Simulation summary

Crystal  Space group  Case  Method  Remark  Result
GeVO4  Cmmm  -  r2SCAN+U  -  formation energy relative to the convex hull 6 meV per atom; calculated density 5.43 g/cc
Sr$_{4}$SnO$_{6}$  R-3c  valence-band holes  r2SCAN with spin–orbit coupling  The holes are so heavy that they may hop rather than move in bands, which the calculation assumes  maximum PF/τ at 300 K 13 ×10¹⁰ W/(m K² s); maximum PF/τ at 600 K 14 ×10¹⁰ W/(m K² s); maximum PF/τ at 900 K 14 ×10¹⁰ W/(m K² s)
Fe$_{3}$(BO$_{3}$)$_{2}$  Pnnm  temp. 600 K  r2SCAN+U  -  median phonon mean free path for heat conduction 7.1 nm; median phonon group velocity (heat-carrying modes) 3.4 km/s; median τ$_{ph}$ (heat carriers) 2.1 ps
Ca$_{2}$Ni$_{3}$Cu  R-3m  -  r2SCAN meta-GGA  -  temperature coefficient of resistance (TCR) at 300 K 0.36 % per K; electrical resistivity at 77 K 3.4 μΩ-cm; electrical resistivity ρ at 300 K of a 8 nm wire oriented along the most favourable of the three axes 32 μΩ-cm; current-weighted MFP at 300 K 6.8 nm; τ$_{Drude}$ (300 K) 17 fs; κ$_{e}$ (Wiedemann–Franz, 300 K) 33 W m-1 K-1
BaTi4O9  Pmmn  Ti 2p3/2 core level  HSE06 hybrid DFT  -  binding energy E$_{B}$ (E$_{VBM}$ = 0) 455.02 eV
Ag$_{2}$ZnGeTe$_{4}$  I-4  valence-band holes  r2SCAN with spin–orbit coupling  The undoped crystal's own electrons and holes change the coefficient by 10 μV/K or more up to 10¹⁹ per cm³ at 600 K and up to 10¹⁹ at 900 K, and the second set's often at heavier doping and lower temperature too. Those values, of which some even have their sign reversed, hang on the gap, and on giving electrons and holes the same relaxation time. r2SCAN usually makes a gap too narrow. HSE06 gives these bands a gap of 0.72 eV  S (300 K, doping 1e+18 cm⁻³) 363 μV/K; S (300 K, doping 1e+19 cm⁻³) 198 μV/K; S (300 K, doping 1e+20 cm⁻³) 92 μV/K; S (300 K, doping 1e+21 cm⁻³) 31 μV/K
B2 barium monotelluride  -  -  HSE06 with spin–orbit coupling  -  intrinsic Seebeck coefficient at 900 K 43 μV/K
Lu$_{2}$ZrO$_{5}$  Cmcm  temp. 300 K  r2SCAN meta-GGA  -  50% quantile of the κ$_{L}$-weighted phonon frequency distribution for a 100 nm grain size 78 cm^-1; 90% quantile of the κ$_{L}$-weighted phonon frequency distribution for a 100 nm grain size 259 cm^-1
Y$_{3}$BeCrS$_{7}$  P6$_{3}$  -  HSE06 hybrid DFT  -  optical dielectric constant 6.57; refraction index 2.56; optical birefringence 0.094; normal-incidence reflectance below the band gap 0.193; electronic part of the polarisability (α$_{el}$) 37.2 Å³ per formula unit
Au3P11  Cm  -  r2SCAN meta-GGA  signs depend on the cell's orientation  ionic contribution to the Pockels coefficient r$_{33}$ 0.60 pm/V; ionic contribution to the Pockels coefficient r$_{42}$ -0.01 pm/V; ionic contribution to the Pockels coefficient r$_{11}$ -0.01 pm/V; ionic contribution to the Pockels coefficient r$_{23}$ 0.62 pm/V; ionic contribution to the Pockels coefficient r$_{13}$ 0.61 pm/V; ionic contribution to the Pockels coefficient r$_{62}$ -0.17 pm/V
BaAuSn$_{3}$  I4mm  -  r2SCAN meta-GGA  -  total e–ph coupling constant 0.31; relative contribution of the three lowest phonon branches to λ 31 %; superconducting transition temperature 0.00 K; anisotropic superconducting transition temperature 0.00 K; phonon-enhanced Sommerfeld coefficient 3.5 mJ/(K² mol of formula units); density of states at the Fermi level for both spins 0.23 per eV per atom
Zn$_{2}$(O$_{2}$)(SeO$_{4}$)$_{2}$  P2$_{1}$/c  -  r2SCAN meta-GGA  without LO-TO splitting  top zone-centre optical mode 1609 cm^-1
Sr2MnTiO6  Fm-3m  -  r2SCAN+U  without LO-TO splitting  top zone-centre optical mode 817 cm^-1
LaAgTeS  R-3m  -  HSE06 hybrid DFT  -  optical dielectric constant 7.45; refraction index 2.73; optical birefringence 0.006; normal-incidence reflectance below the band gap 0.215; electronic part of the polarisability (α$_{el}$) 18.1 Å³ per formula unit
CsNa3Li12Ge4O16  I4/m  -  r2SCAN meta-GGA  -  rms displacement of Ge along c at 298 K 0.075 Å; 298 K rms displacement ⟨u_⊥c²⟩^(1/2) of germanium atoms 0.074 Å; rms displacement of O along c at 298 K 0.094 Å; 298 K rms displacement ⟨u_⊥c²⟩^(1/2) of oxygen atoms 0.103 Å
Chevrel-phase Mo$_{3}$Te$_{4}$  -  -  r2SCAN meta-GGA  -  vibrational free energy at 50 K 26 meV per atom; vibrational free energy at 100 K 21 meV per atom; vibrational free energy at 200 K -1 meV per atom; vibrational free energy at 298 K -35 meV per atom; vibrational free energy at 600 K -182 meV per atom; vibrational free energy at 1000 K -436 meV per atom